Calculated properties

We ran B2GP-PLYP-D3(BJ)//ωB97X-D3(BJ) on gas-phase negative ion formation via e⁻ + CFClI2 → CClI2 + F⁻ (remark: not checked against measurements) and found that its thermochemical threshold energy at 0 K is 0.86 eV.

We ran r2SCAN+rVV10 on SiMe3Cl adsorbed on 4H-SiC(0001), with one OH on each top Si atom (not dissociated, surface concentration 1.02E14 cm-2) (remark: an idealized termination) and found that its shortest nonbonded distance from adsorbate Cl to surface H is 2.64 Å and its largest change in Si-Cl bond length on adsorption is 0.012 Å.

We ran r2SCAN+rVV10 on a ferroelectric o-phase (Pca21) Hf0.5Zr0.5O2 (001) layer between two grounded O-terminated RuO2 (100) contacts (8 cation planes thick, ordered alloy, rutile RuO2 strained to fit the film, abrupt single-domain model, polarization counted from cubic fluorite, at the interface that the polarization points toward) (remark: not checked against measurements; the film became distorted at an interface; the film reconstructed here) and found that its areal density of contacts from the film's Zr to the electrode's Ru is 7.6 per nm², its shortest length of contacts from the film's Zr to the electrode's Ru is 2.97 Å and its mean length of contacts from the film's Zr to the electrode's Ru is 3.24 Å.

When Lu-doped β-Ga2O3 (C2/m, 8.33% of Ga sites substituted, 3.2×10²¹ cm⁻³) (ordered neutral dopants, site CN = 6 (O neighbors), undoped-host lattice (r2SCAN), w/o SOC) is calculated with DFT (r2SCAN) (remark: not checked against measurements), the dopant scattering potential for electrons (rms matrix element times cell volume, between states 0.87 Å⁻¹ apart and 1.74 eV from the band edge) is 25 eV Å³.

When wurtzite-type Al0.67Sc0.33N containing Ti at 12.5% of cation sites and charge-balancing cation vacancies at 4.17% of cation sites (stress-free, Al24Sc16Ti6N48 SQS supercell, one configuration) is calculated with r2SCAN+rVV10 (remark: not checked against measurements), the lattice constant a is 3.345 Å and the lattice constant c is 4.781 Å.

We ran rev-vdW-DF2//r2SCAN+rVV10 on bis(ethylcyclopentadienyl)ruthenium adsorbed on a full inhibitor layer of (dimethylamino)trimethylsilane (bound by SiMe3(NMe2) → SiC5H14N* + ½ H2; 2.0 per nm²), less one molecule per cell, on clean molybdenum (110) surface (supercell area of 1.54 nm²) (remark: not checked against measurements) and found that its molecular adsorption energy (negative if bound) is -2.48 eV.

We ran DFT (r2SCAN) on a Ga atom (bonded to 4 O; to 5 O without the defect; 2.35 Å from the defect) at an O vacancy holding two H (charge +2; as one H on metal and a hydroxyl; the missing O was bonded to 2 In, 1 Ga and 1 Zn; nearest metals In at 2.1 Å, Zn at 2.2 Å, In at 2.2 Å, Ga at 2.4 Å and Ga at 3.7 Å) in a-In–Ga–Zn–O with cation ratio In:Ga:Zn = 10:1:1 (remark: such values missed their lab check; a learned potential made the glass) and found that its quadrupole coupling C_Q of ⁷¹Ga is 17.8 MHz and its field-gradient asymmetry η is 0.59.

We ran PBE0-D3(BJ)//ωB97X-D3(BJ) on the gas-phase dissociative ionization e⁻ + Ge(OH)(dmap) → Ge(dmap)⁺ + OH + 2 e⁻ (dmap: 1-dimethylamino-2-propoxo) (remark: not checked against measurements) and found that its thermochemical threshold energy at 0 K is 9.49 eV.